Simulation summary

Sr2TiO3F2 in P4/nmm, (100) surface, 5.6 Å film by PBEsol -> E$_{vac}$ − E$_{VBM}$ 5.55 eV
Sr2SiO4 in P21/m, (100) surface, 10.4 Å film by r²SCAN -> E$_{vac}$ − E$_{VBM}$ 5.72 eV
Ge1 Sc2 Te4 in I-4m2, tetragonal, (100) face, 5.9 Å thick layer by PBEsol -> E$_{vac}$ − E$_{VBM}$ 4.94 eV
BeAg2SnSe4 in I-4, (100) surface, 5.9 Å film by r²SCAN -> E$_{vac}$ − E$_{VBM}$ 5.50 eV
SrRh2O6 in P-31m, (11-20) surface, 5.2 Å film by r²SCAN+D3(BJ)-ATM -> E$_{vac}$ − E$_{VBM}$ 5.67 eV
ordered SnSe$_{1.5}$S$_{0.5}$, nanosheet by r²SCAN -> E$_{vac}$ − E$_{VBM}$ 6.46 eV
Ca1 Mg1 P2 Se6, neutral Se-site vacancy in a sheet, periodic cell with 30 atoms by r²SCAN-L (remark: doubtful) -> E$_{vac}$ − E$_{VBM}$ 6.29 eV
Ba1 Hf1 P2 in R-3m, rhombohedral, (11-20) face, 7.8 Å thick layer by r²SCAN -> E$_{vac}$ − E$_{VBM}$ 3.42 eV
W2Mo3S9Se in Cm, sheet, 2 layers by HISS+SOC (remark: doubtful) -> E$_{vac}$ − E$_{VBM}$ 5.82 eV
ordered W$_{0.5}$Mo$_{0.5}$S$_{2}$ in Cmm2, orthorhombic, nanosheet, 1L by rVV10 -> E$_{vac}$ − E$_{VBM}$ 5.98 eV
Ca2AsI in R-3m, (11-20) surface, 10.8 Å film by PBEsol -> E$_{vac}$ − E$_{VBM}$ 3.85 eV
Ag1 Ba1 Te3 V1 in P2$_{1}$/m, monoclinic, (100) face, 7.8 Å thick layer by r²SCAN -> E$_{vac}$ − E$_{VBM}$ 4.61 eV